Ti2Pt2GeSi (R3m) by B3LYP -> mean atomic volume 17.6 Å³ per atom
trigonal MgCd4Hg3Se8 (P3m1, #156) by PET-MAD-S 1.6+D3(BJ) (machine-learned potential) -> minimum optical phonon frequency ω_min at the Γ point (imaginary modes negative) 15.06 1/cm, mean phonon thermal conductivity κ_ph at a temperature of 300 K 1.011 W/(m K), κ_ph(300 K) perpendicular to the c axis 1.192 W/(m K), lattice thermal conductivity κ_L along c at 300 K 0.650 W/(m K), average lattice thermal conductivity of the isotopically pure crystal at 300 K 1.021 W/(m K)
Ta4CN (I-4m2) by DFT (r2SCAN) (remark: doubtful) -> phonon-limited basal-plane resistivity at 300 K 92.51 micro-ohm cm, phonon-limited resistivity along the c axis at 300 K 176.3 micro-ohm cm, λ_e-ph 1.383, conduction-electron mean free path at 300 K 1.270 nm
CsCdBi (P4/nmm), +3.6% shear strain between [100] and [001] by SevenNet-0 (machine-learned potential) -> E_strain 0.653 meV per atom, shearing stress 0.173 GPa
MgPb2I6 (C2/m) by PBEsol+D3(BJ) (remark: doubtful: it includes the strain energy of another functional's geometry) -> formation energy from the elements -1.11 eV atom⁻¹
tetragonal La2PdZnAs2O2 (P-4m2, #115) by DFT (PBEsol) -> mean atomic volume 18.1 Å³ per atom
orthorhombic Ga3AlNAs3 (Pmm2, #25) by DFT (PBEsol) -> mean atomic volume 19.0 Å³ per atom
orthorhombic Sn2Pb2SSe2Te (Pmm2, #25) by hybrid DFT (HSE06) -> mean atomic volume 29.8 Å³ per atom
tetragonal W3TaSi8 (P4/mmm, #123) by DFT (r2SCAN) -> computed bandgap energy 0.00 eV
cubic KNaTa2O6 (Fm-3m, #225) by DFT (LDA) -> formation energy from the elements -3.08 eV atom⁻¹
trigonal Tl2S (P-3m1, #164) by SCAN+rVV10 -> computed bandgap energy 0.00 eV; vs measured: Tl2S (R-3): band gap 1.0 eV (approximate)
orthorhombic Zr2Fe2Al (Immm, #71), under uniaxial strain of +3% in the [100] direction, other dimensions fixed by revTPSS -> density of states within about 0.2 eV of the Fermi energy 0.730 states/eV per atom